La₄Pt₃Ga₁₆ in P4/mmm by r2SCAN → average net Bader charge per La atom 1.33 e, average net Bader charge per Pt atom -1.33 e, average net Bader charge per Ga atom -0.08 e
Nb₆Mo₂Ga in P3̄m1 by r2SCAN → calculated energy band gap 0.00 eV
Cs₂AuH₅ in I4mm by HSE06 → calculated min. direct gap 2.29 eV, calculated band gap with SOC 2.31 eV, calculated minimum direct band gap with spin-orbit coupling 2.31 eV
CoNi₆Rh in P4/mmm by r2SCAN → imaginary dielectric function ε2 (interband only) at 0.5 eV 62, imaginary dielectric function ε2 (interband only) at 0.75 eV 40, imaginary dielectric function ε2 (interband only) at 1 eV 38, imaginary dielectric function ε2 (interband only) at 1.25 eV 42, imaginary dielectric function ε2 (interband only) at 1.5 eV 33, imaginary dielectric function ε2 (interband only) at 2 eV 26
TlCeBr₄ in C2/c by HSE06 → calculated min. direct gap 4.27 eV
BaLaZn₂ in P4/mmm by r2SCAN → net spin moment 0.07 μB/atom
HfZrNbAu in P4mm by r2SCAN → K0 138 GPa
Ag₂PdF₅ in Immm by r2SCAN shifted to the HSE06 gap → long-wavelength index of refraction 2.16, ε_inf 4.65, refractive index at 589 nm 2.51, zero-frequency electronic birefringence Δn(0) 0.792, 589 nm birefringence 1.469, absorption threshold for vertical transitions at α = 1 μm⁻¹ 2.76 eV
Rb₂NbSCl₅ in I4mm by r2SCAN+rVV10 → conduction-band effective mass 2.00 m_e
Rb3Ac2BiSe6 in C2/m by r2SCAN+rVV10 shifted to the HSE06 gap → refractive index at 589 nm normal to the ab plane 2.44, refractive index at 589 nm for light polarized along b 2.62, real part of the refractive index for E ∥ a at 589 nm 2.62
SrRuIrGe₂ in I4̄m2 by r2SCAN → imaginary dielectric function ε2 (interband only) at 3 eV 12, imaginary dielectric function ε2 (interband only) at 5 eV 6.4
Fr₂LiBiBr₆ in Fm3̄m by r2SCAN+rVV10 → highest-frequency Br NQR line 87.1 MHz